DFT results

Q: What does r²SCAN give for LiNi2Si2 (#57)?
A: The formation energy per atom is -0.5 eV atom⁻¹.

Q: What does r2SCAN+rVV10 give for K2AgVCl6 (#12)?
A: The formation energy per atom is -1.7 eV atom⁻¹.

Task: estimate the GGA-PBE result for ZrV2N2 (P21212) (no spin).
Answer: formation energy per atom -1.2 eV atom⁻¹

Q: What does r²SCAN give for Ba2LaTaO6 (I4/m)?
A: The formation energy per atom is -3.4 eV atom⁻¹.

Q: What does r²SCAN give for CuRhS4 (#14)?
A: The formation energy per atom is -0.4 eV atom⁻¹.

Q: What does r2SCAN+rVV10 give for LaZrI6 (#10)?
A: The formation energy per atom is -1.4 eV atom⁻¹.

Task: estimate the r2SCAN+rVV10 result for K2PdP2 (Cmcm).
Answer: formation energy per atom -0.6 eV atom⁻¹

Q: What does r²SCAN give for MnIr2Ga4 (R-3m)?
A: The formation energy per atom is -0.5 eV atom⁻¹.

Q: What does r2SCAN0 give for alpha-NaAlO2 (#166)?
A: The formation energy per atom is -2.8 eV atom⁻¹.
In experiments on NaAlO2 (Pna21), the formation enthalpy is -1137.3 kJ/mol (298 K).

Q: What does r²SCAN give for KPd2P (#129)?
A: The formation energy per atom is -0.4 eV atom⁻¹.

Q: What does GGA-PBE give for YbAu2In (#225)?
A: The formation energy per atom is -0.6 eV atom⁻¹.

Task: estimate the r2SCAN+rVV10 result for NaCoS2 (#33).
Answer: formation energy per atom -0.7 eV atom⁻¹

Task: estimate the r²SCAN result for Co3Be2P (#19).
Answer: formation energy per atom -0.3 eV atom⁻¹

Q: What does r2SCAN+rVV10 give for Nd2BC (C2/m)?
A: The formation energy per atom is -0.4 eV atom⁻¹.

Q: What does r²SCAN give for LaCo3B2 (P6/mmm) (no spin)?
A: The formation energy per atom is -0.2 eV atom⁻¹.

Task: estimate the r²SCAN result for NaSi2BO6 (#2).
Answer: formation energy per atom -2.7 eV atom⁻¹